First-principles data

monoclinic Zn₄Cu₂Sr₃ (space group C2/m) / DFT-r2SCAN / ħω_p: 3.82 eV / Fermi velocity v_F (rms): 4.47 ×10⁵ m/s / ρλ: 17.6 ×10⁻¹⁶ Ω m² / ω_p,min: 2.61 eV / plasma frequency along the direction where it is highest: 4.92 eV / ρ_0λ along the best axis: 11.6 ×10⁻¹⁶ Ω m²